Computed values

Q: What does r²SCAN+U give for VSiO(PO4)2 (P4/ncc, #130)?
A: The G is 48.1 GPa and the elastic modulus (E) is 100 GPa.

Q: What does r²SCAN give for PbMgF6 (R-3)?
A: The density is 5.23 g/cm3, the energy above the lowest-energy combination of other phases is -46 meV/atom and the cohesive energy of the solid is 3.98 eV per atom.